Within DFT-r2SCAN, Ba3HgAl2O5Te in P213 is found to have a magnetic moment of 0.00 μB/atom. Within DFT-r2SCAN, BaNb2O6 in Cm is found to have a static dielectric constant of 101.0. Experimentally, BaNb2O6 (orthorhombic) has a static permittivity of 30 (ceramic, at microwave frequencies).